Within optB88-vdW//r2SCAN+rVV10, the reaction MoF6 → MoF5* + F* at a full inhibitor layer of ethanol (bound by EtOH + OH* → C2H5O* + H2O; 3.4 per nm²), less one molecule per cell, on amorphous SiO2 with 4.1×10¹⁴ OH/cm² (1.45 nm² cell) (remark: not checked against measurements; one patch of a glass that a learned potential made; the slab has a lower form) is found to have a transition-state energy referenced to the reactants at infinite separation of 0.51 eV and an energy barrier with respect to the adsorbed state of 0.95 eV.
Within HSE06-D3(BJ)//r2SCAN+rVV10, the reaction [C5H7O2]* + Mo(CO)6 → [C5H7O2]Mo(CO)5* + CO at a full inhibitor layer of acetylacetone (enol) (bound by Hacac + NH2* → C5H7O2* + NH3; 3.4 per nm²) on a-Si3N4 with 4.3 NH2/nm² and 4.3 NH/nm² (1.16 nm² cell) (remark: not checked against measurements; its edge-sharing tetrahedra may be unusually reactive; one patch of a glass that a learned potential made; the slab has a lower form) is found to have a transition-state energy referenced to the reactants at infinite separation of 0.68 eV, an energy barrier with respect to the adsorbed state of 1.19 eV, a ΔE, separated reactants → adsorbed products of 0.34 eV and a reaction energy from the separated reactants to the separated products of 0.27 eV.
The reaction Mo(PhEt)2 → C16H19Mo* + H* (by C-H scission; Mo(PhEt)2 = bis(ethylbenzene)molybdenum) at a full inhibitor layer of acetylacetone (enol) (bound by Hacac → C5H7O2* + ½ H2; 2.7 per nm²) on bare W(110) (1.48 nm² cell) was studied in rev-vdW-DF2//r2SCAN+rVV10 (remark: not checked against measurements; an unconfirmed saddle), where its transition-state energy referenced to the reactants at infinite separation equals 1.26 eV, its energy barrier with respect to the adsorbed state equals 1.91 eV and its TS energy on the inhibited surface relative to that on the uninhibited surface, each at its best site equals 4.51 eV.
Within r2SCAN+rVV10, the reaction AlEt3 → AlEt2* + Et* (AlEt3 = triethylaluminium) at a full inhibitor layer of (dimethylamino)trimethylsilane (bound by SiMe3(NMe2) → SiC5H14N* + ½ H2; 1.9 per nm²) on bare Ru(0001) (1.57 nm² cell) (remark: not checked against measurements; the inhibitors move aside, over an unknown barrier; the top may be a constrained point on the way into the layer) is found to have a transition-state energy referenced to the reactants at infinite separation of -0.10 eV.